{"compound": "one Pb atom on free-standing monolayer 1H-WS2 with O in place of one S of the upper face", "method": "RPBE on r2SCAN+rVV10 geometries", "remark": "the same calculation in r2SCAN+rVV10 missed its lab check", "E_ads at the most favorable site, referenced to the isolated atom, positive for binding [eV]": 0.31, "ΔETS for atom permeation, referenced to the gas-phase atom [eV]": 8.36, "energy at the most stable site relative to an adatom on the pristine sheet [eV]": 0.12, "energy of the penetration transition state referenced to the adatom on the pristine sheet [eV]": 8.79}
{"compound": "Mo (molybdenum)", "space_group": "Im-3m", "system": "substitutional Ti-Cl pair (both on Mo sites), supercell of 108 sites, pair distance 2.60 Å, ideal sites 3.15 Å apart, 4 shared host neighbours", "method": "r2SCAN", "remark": "this method missed its lab check on indium's pairs in Cu and Ag", "pair binding energy (positive when binding is favorable) [eV]": 0.232}
{"compound": "one Ca atom on free-standing pristine monolayer 1H-MoSe2", "method": "r2SCAN+rVV10", "remark": "this method missed its lab check", "E_ads at the most favorable site, referenced to the isolated atom, positive for binding [eV]": 1.43, "ΔETS for atom permeation, referenced to the gas-phase atom [eV]": 2.52, "ΔE at the most stable site vs. bulk Ca [eV]": 0.81, "energy relative to bulk Ca at the transition state for passing through [eV]": 4.76}
{"compound": "one Na atom on free-standing monolayer 1H-MoS2 with one S vacancy in the upper face, at 6% biaxial tension", "method": "rev-vdW-DF2 on r2SCAN+rVV10 geometries", "remark": "the same calculation in r2SCAN+rVV10 missed its lab check", "E_ads at the most favorable site, referenced to the isolated atom, positive for binding [eV]": 2.54, "ΔETS for atom permeation, referenced to the gas-phase atom [eV]": 0.96, "energy at the most stable site relative to an adatom on the pristine sheet [eV]": -0.51, "energy of the penetration transition state referenced to the adatom on the pristine sheet [eV]": 2.99}
{"compound": "one Sc atom on free-standing monolayer 1T-HfS2 with two S vacancies, one in each face and as close as they can be", "method": "HSE06+rVV10 on r2SCAN+rVV10 geometries", "remark": "the same calculation in r2SCAN+rVV10 missed its lab check; a site away from the opening is lower", "E_ads at the most favorable site, referenced to the isolated atom, positive for binding [eV]": 4.41, "energy at the most stable site relative to an adatom on the pristine sheet [eV]": -0.58}
{"compound": "Cu (copper)", "space_group": "Fm-3m", "system": "substitutional Si-Ti pair (both on Cu sites), supercell of 108 sites, pair distance 2.63 Å, ideal sites 2.53 Å apart, 4 shared host neighbours", "method": "PBEsol on rescaled r2SCAN geometries", "remark": "the same calculation in r2SCAN missed its lab check on indium's pairs in Cu and Ag", "pair binding energy (positive when binding is favorable) [eV]": 0.059}
{"compound": "Ru (ruthenium)", "space_group": "P63/mmc", "system": "substitutional Al-S pair (both on Ru sites), supercell of 96 sites, pair distance 3.08 Å, ideal sites 2.65 Å apart, 2 shared host neighbours", "method": "r2SCAN", "remark": "this method missed its lab check on indium's pairs in Cu and Ag; the interaction reaches far, so further shells and periodic images may matter", "pair binding energy (positive when binding is favorable) [eV]": 0.296}
{"compound": "single Sc adatom on a free-standing pristine GaSe monolayer", "method": "RPBE on r2SCAN+rVV10 geometries", "remark": "the same calculation in r2SCAN+rVV10 missed its lab check; may not be converged; a lower state that displaces an atom of the sheet isn't counted", "E_ads at the most favorable site, referenced to the isolated atom, positive for binding [eV]": 2.01}